Cd1 Mg3 Te4 (P4̄3m), Zr incorporated on the Mg sublattice (ZrMg), ordered alloy by r2SCAN+rVV10 -> Bader charge of the Zr atom (defect charge +2) 1.82 e, Bader charge of the Zr atom (defect charge +1) 1.60 e, Bader charge of the Zr atom (defect charge 0) 1.29 e
β-ZrF₄(100) with one ZrF₄ adunit, added Zr atom (originally bonded to 6 F) carrying 1 dmae (the surface has 1 F fewer; dmae = 2-dimethylaminoethoxide), 1.54 nm² slab cell by r2SCAN+rVV10 -> Bader charge of the Zr atom 2.76 e, total Bader charge of the ligands -0.46 e, outward displacement of the Zr atom 0.28 Å, length of the Zr atom's shortest bond to the surface 2.05 Å, number of the Zr atom's remaining bonds to the surface 2